DFT results

## diamond cubic Si (Fd-3m), Mn on Si's site, charge +1, spin 1, about Td symmetry, nucleus: Si with 4 Si at 2.36 Å, 5.95 Å from the atom with the most spin, mean of 12 alike
PBEsol on HSE06 geometries results
remark: may be spin-contaminated
spin density integrated over the atom's Voronoi cell: -0.014 electrons

## 4H-SiC, Cr$_\text{Si}$, 4H polytype, charge -1, spin 3/2, on the quasi-cubic site of Si, about Cs symmetry, nucleus: Si with 4 C at 1.86 to 1.91 Å, 3.13 Å from the atom with the most spin
r2SCAN on HSE06 geometries results
spin density integrated over the atom's Voronoi cell: 0.025 electrons

## monoclinic HfO2 (P21/c), Sn on Hf's site next to a vacancy of O, charge -1, spin 1/2, on the O site with 3 Hf at a mean 2.08 Å, about C1 symmetry, nucleus: Hf with 6 O at 2.03 to 2.19 Å, 3.4 Å from the atom with the most spin
PBEsol on HSE06 geometries results
spin density integrated over the atom's Voronoi cell: 0.099 electrons